Simulation summary

[scalar-relativistic r2SCAN] La–Au pair (neutral atoms, isolated), lowest-energy state found, with respect to the isolated atoms (remark: not checked against measurements): interaction energy ΔE_int at 0.4 Å = 9278.2 eV, interaction energy ΔE_int at 0.45 Å = 6490.6 eV, interaction energy ΔE_int at 0.5 Å = 4693.7 eV, interaction energy ΔE_int at 0.6 Å = 2593.4 eV, interaction energy ΔE_int at 0.7 Å = 1488.7 eV, interaction energy ΔE_int at 0.8 Å = 897.7 eV
[scalar-relativistic PBE0] Ne–Pb pair (neutral atoms, isolated), lowest-energy state found, with respect to the isolated atoms (remark: not checked against measurements): interaction energy ΔE_int at 0.25 Å = 7894.1 eV, interaction energy ΔE_int at 0.3 Å = 5081.5 eV, interaction energy ΔE_int at 0.35 Å = 3436.0 eV, interaction energy ΔE_int at 0.4 Å = 2414.2 eV, interaction energy ΔE_int at 0.45 Å = 1738.5 eV, interaction energy ΔE_int at 0.5 Å = 1272.2 eV